InGaAl2Se6 (space group Pm), +1.5% shear strain between [001] and [010] by PBEsol → direction-averaged hole mass mh (harmonic mean) 0.728 m_e, E_strained − E_unstrained 0.049 meV per atom, shear stress 0.041 GPa
SnHfCa₂O₆ (space group Amm2) by WC (remark: doubtful) → direction-averaged hole mass mh (harmonic mean) 1.598 m_e
Sc2BiO4Br (space group P4/mmm) by rev-vdW-DF2 → direction-averaged hole mass mh (harmonic mean) 1.286 m_e
TaScO₄ (space group P4̄m2) by PBE → direction-averaged hole mass mh (harmonic mean) 1.363 m_e
high quartz (SiO₂), biaxially strained by +0.5% in the (0001) plane by PBEsol (remark: doubtful) → direction-averaged hole mass mh (harmonic mean) 3.008 m_e
MgCdZn4S6 (space group R3m), +0.5% biaxial strain in the (11-20) plane by LDA → direction-averaged hole mass mh (harmonic mean) 0.545 m_e, E_strained − E_unstrained 0.307 meV per atom, average in-plane stress (tensile positive) 0.632 GPa
ordered KTa₀.₅Nb₀.₅O₃ (space group R3m) by PBE (remark: doubtful) → direction-averaged hole mass mh (harmonic mean) 1.670 m_e
ordered W₀.₅Mo₀.₅SeTe (space group P6̄m2) by rev-vdW-DF2 → direction-averaged hole mass mh (harmonic mean) 0.640 m_e